Calculated properties

compound  space group  system  functional  result
layered LiNiO2  R-3m  +1.2% biaxial strain in the (0001) plane  GGA-PBEsol  magnetic moment 0.2 Bohr magnetons per atom
CuScS2  P3m1  -  PET-OMAD-S (machine-learned potential)  ΔH_f -1.4 eV per atom